Simulation summary

We ran HSE06+BSE on Mg4SiGeO8 (space group F-43m, cubic) and found that its lowest direct exciton binding energy is 0.688 eV, its first bright exciton energy EX is 5.297 eV and its refractive index at 589 nm including excitonic effects is 1.746.
We ran DFT-PBEsol on MgZnO2 (space group P-3m1, trigonal) (at 20 GPa) (remark: without LO-TO splitting) and found that its top zone-centre optical mode is 719 cm-1.
We ran DFT-PBEsol on infinite-layer SrCuO2 (+1.6% biaxial strain in the (001) plane, other dimensions held) and found that its N(E) within ~0.2 eV of EF is 0.189 states/eV per atom, its average band velocity magnitude at EF is 6.500 10⁵ m/s, its total energy per atom referenced to zero strain is 7.383 meV atom⁻¹ and its half-trace of the in-plane stress tensor (compression negative) is 5.780 GPa.
When Zr4TiIn (space group P4/mmm, tetragonal) is calculated with MACE-MPA-0 (machine-learned potential) (remark: without LO-TO splitting), the top zone-centre optical mode is 177 cm-1.
When Co2SiGe2 (space group P-3m1, trigonal) (on the lattice of Co2GaGe2) is calculated with DFT (LDA), the N(E) within ~0.2 eV of EF is 0.548 states/eV per atom.
When CGe3Si6 (space group Imm2, orthorhombic) is calculated with DFT-r2SCAN, the volume is 19 A^3/atom.
We ran DFT-HSE06 on In4Al2PAs5 (space group P3m1) and found that its volume is 26 A^3/atom.
We ran DD-RSH-CAM on AuSiAs (space group R3m, rhombohedral) (+3% uniaxial strain along [11-20], other dimensions held) and found that its computed lowest direct band-gap energy E_dir is 1.927 eV.
When Cd3Hg3S2Se4 (space group P1, triclinic) is calculated with r2SCAN+rVV10, the computed Eg is 0.2 eV.
When Zr2W2C3 (space group R-3m) is calculated with PET-OMat-S (machine-learned potential) (remark: without LO-TO splitting), the top zone-centre optical mode is 653 cm-1.
We ran DFT-r2SCAN on D03 Mg3Y (space group Fm-3m) (remark: without LO-TO splitting) and found that its top zone-centre optical mode is 251 cm-1.
We ran DFT-PBEsol on Ti4Rh (space group R-3m) and found that its volume is 15 A^3/atom.